hexagonal Y<sub>3</sub>PtGa<sub>3</sub>Sn<sub>2</sub>(10-10) surface [P-62m, #189], 18.8 Å thick
functional: r2SCAN
vacuum work function: 3.30 eV

cubic LiScPdSn(110) surface [F-43m, #216], 11.4 Å thick
functional: PBEsol
vacuum work function: 3.04 eV

cubic La<sub>6</sub>CSb<sub>2</sub>(111) surface [Fm-3m, #225], 5.8 Å thick
functional: mBEEF
vacuum work function: 2.75 eV

HfTiSi [P4/nmm], (101) surface, 9.9 Å film
functional: AM05
vacuum work function: 2.38 eV